According to HSE06, an O vacancy in the interface region of SiO2 on Si(001), model 3 (z = 5.6 Å into a-SiO2 (z = 0 at interface 1), bonding neighbors: 2 Si) (remark: one site in one model; shallow levels aren't counted) has a stable charge state throughout the Si band gap of 0.00 e.